Computed values

Formula  Space group  Case  Theory  Work function [eV]
Fe-Sn compound Fe3Sn2  R-3m, no. 166  (01-12) surface  PBEsol  4.57
Sc-Zr compound Sc2Zr  C2/m, no. 12  (20-1) surface  r2SCAN  3.89
ZrTa2B6  P6/mmm  (10-13) surface  r2SCAN  4.32
YZr4N4 (yttrium zirconium nitride)  C2/m, no. 12  (31-2) surface  r2SCAN  2.57